Computed values

WRu2Ag [Cmcm]
functional: HSEsol
density of states within about 0.2 eV of the Fermi level: 0.628 states/eV per atom

hexagonal GeNi$_2$Sb [P$\bar{6}$m2, #187]
functional: BLYP
remark: doubtful
density of states within about 0.2 eV of the Fermi level: 0.615 states/eV per atom

rhombohedral Al$_3$B$_2$P$_3$Sb$_2$ [R3m, #160], using the Al$_3$B$_2$P$_3$As$_2$ cell parameters
functional: optB86b-vdW
density of states within about 0.2 eV of the Fermi level: 0.154 states/eV per atom

orthorhombic ordered Ta$_{0.5}$Nb$_{0.5}$W [Imm2, #44]
functional: TASK
density of states within about 0.2 eV of the Fermi level: 0.632 states/eV per atom
mean Fermi velocity: 6.106 10⁵ m/s

monoclinic ordered Zr$_2$PSe$_{1.5}$S$_{0.5}$ [Pm, #6]
functional: r²SCAN+D3(BJ)
remark: doubtful
density of states within about 0.2 eV of the Fermi level: 0.343 states/eV per atom

monoclinic MoNbW$_4$ [C2/m, #12], under uniaxial strain of -1.5% in the [010] direction
functional: TPSS
density of states within about 0.2 eV of the Fermi level: 0.401 states/eV per atom

ZrLiSi [P-6m2]
functional: r2SCAN
density of states within about 0.2 eV of the Fermi level: 0.592 states/eV per atom
mean Fermi velocity: 2.852 10⁵ m/s
Drude plasma energy (mean over directions): 3.091 eV
Drude plasma energy (in the basal plane): 2.521 eV
Drude plasma energy (along c): 3.993 eV
resistivity times mean free path, ρλ (mean over directions): 17.41 10⁻¹⁶ Ω m²

trigonal As$_2$LaMg$_2$ [P$\bar{3}$m1, #164]
functional: PBEsol+SOC
density of states within about 0.2 eV of the Fermi level: 0.384 states/eV per atom